Calculations on CaNiCr3O8 [R-3m] with PBE+U yield a formation energy of -2.09 eV per atom. Calculations on YNbO4 [P-4m2] with PBE yield a formation energy of -2.92 eV per atom. With PBE+D3(BJ), we obtain for ordered Y2S1.5Te1.5 [R3m] a formation energy of -1.72 eV per atom. With PET-OMat-S (machine-learned potential), we obtain for NiCu2Al3 [P4/mmm] a formation energy of -0.35 eV per atom.